| Crystal | Case | Theory | Remark | Result |
|---|---|---|---|---|
| O vacancy near the interface of La-doped HfO2/SiO2 on Si(001) | 1.8 Å into the amorphous HfO2 from interface 2, the first interface of SiO2 with HfO2, total charge +1, reaction: H in the O vacancy → the vacancy + H on a nearby anion | HSE06 hybrid DFT | one path at one site in one model; the products have a lower arrangement; not checked against measurements | energy of the transition state relative to the final state 0.69 eV; total-energy change from initial to final state 2.45 eV |
| V_O near the a-HfO2/a-InGaZn4O7 interface | 1.8 Å into the amorphous InGaZn4O7 from interface 1, total charge +1, reaction: H in the O vacancy → the vacancy + H on a nearby anion | HISS | one path at one site in one model; more than one step, with one saddle converged; the products have a lower arrangement; not checked against measurements | energy of the transition state relative to the final state 1.06 eV |